DFT results

Compound; System; Method; Remark; Migration barrier in the easiest direction minus the bulk's, plus the segregation energy [eV]
diffusion of the Ti self-interstitial along the (011) twin boundary in C54 TiSi2; with a the shortest axis and c the longest; RPBE; "not checked against measurements; a path might leave an antisite behind"; -1.34